DFT results

Q: What does r2SCAN+U shifted to the HSE06 gap give for NaCrHf₂F₁₁ in P1̄?
A: The onset of direct absorption at 1 per μm is 4.30 eV, the calculated onset above band gap is 0.02 eV, the onset of direct absorption at 10 per μm is 10.12 eV, the direct absorption at 589 nm is 0.00 per μm and the efficiency of an ideal solar cell 0.5 μm thick by direct absorption is 0.0 %.